* methylated silica glass (SiCOH) with equal numbers of methyl groups and Si atoms (simulation cell Si22C22O33H66), one CO2 molecule, at the bottleneck in one periodic cell, closest contact 2.48 Å between O of the gas and H of the glass, opening centred 1.48 Å from the nearest atom of the undisturbed structure: r2SCAN on r2SCAN+rVV10 geometries (remark: not checked against measurements; the glass is a bond-switching model) percolation barrier for permeation through the glass, measured from the free gas 0.33 eV, E_TS − E_min for diffusion (TS: highest point of the easiest path through the glass, min: lowest-energy site) 0.44 eV
* Al substituting for Co at the coincidence interface of Si-terminated CoSi2(111) with Ta-terminated WC-type TaN(0001), one solute atom per 0.86 nm², matched at 7:12 surface cells, rotated by 10.9°, TaN strained by -2.2% and -2.2%: RPBE (remark: the same calculation in r2SCAN missed its lab check; an idealized interface, with no sites tried inside the TaN; the conductor would break within itself first) Rice-Wang change in work of separation per solute atom, solute on the CoSi2 fracture surface (negative if embrittling) -0.46 eV
* amorphous oxide with a metal composition of In:Ga:Zn = 2:1:1, O atom (neighbours Ga at 1.88 Å (which has 4 O), Ga at 2.02 Å (5 O), In at 2.15 Å (6 O), In at 2.40 Å (6 O); 2.6 Å from the defect) at an O vacancy (charge +2; the missing O was bonded to 2 Ga and 1 Zn; nearest metals Zn at 2.0 Å, Ga at 2.2 Å, Ga at 2.3 Å, Ga at 2.5 Å and Ga at 3.3 Å), broadening of 1 eV, energy axis shifted so the ZnO peak matches experiment: r2SCAN with a full core hole (remark: not checked against measurements; a learned potential made the glass) X-ray absorption cross-section σ at O K-edge peak 1 of 4 1.00 Mb, σ_peak (O K-edge, 2nd of 4 peaks) 0.60 Mb, O K-edge XANES peak cross-section (peak 3 of 4) 0.80 Mb, photoabsorption cross-section σ at O K-edge peak 4 of 4 0.42 Mb
* amorphous In-Ga-Zn oxide (In:Ga:Zn = 4:2:3), Ga atom (bonded to 4 O at 1.81 to 1.92 Å) (the lower in coupling of 2 such), defect-free, quenched sample 4: r2SCAN meta-GGA (remark: such values missed their lab check; a learned potential made the glass) ⁷¹Ga C_Q 18.8 MHz, electric field gradient asymmetry parameter 0.78
* gas-phase dissociative electron attachment e⁻ + Rh(MeCp) → Rh + MeCp⁻: B2GP-PLYP-D3(BJ)//ωB97X-D3(BJ) (remark: not checked against measurements; a ground state's spin is unsure; an atom's spin-orbit lowering may be too small) thermochemical threshold at 0 K 1.49 eV
* gaseous LiI, name: lithium iodide: ωB97X-D3(BJ) zero-point energy E_ZP 0.033 eV, ω_e 528 cm^-1
* aqueous cleavage of the Sb-O bond of Sb(OH)2-OSb(OH)2 (a cluster model of the native oxide of a III-V compound of Sb) by HF with H3O⁺, associative mechanism, not the lowest pathway located, 3 additional explicit waters, preformed etchant complex at 1 mol/L: ωB97M-V/C-PCM//B3LYP-D4 (remark: this method missed its lab check; rough, as a constrained structure stands in for a saddle) ΔG‡ at 25 °C (maximum rise in G from the reactants or any prior minimum) 47.7 kJ/mol
* gaseous [GaF3]2, name: gallium trifluoride dimer: ωB97M-V//ωB97X-D3(BJ) F 2p character of the vertically ionized orbital 99 %, root-mean-square (RMS) radius of the orbital from which the electron is removed in vertical ionization 2.8 Å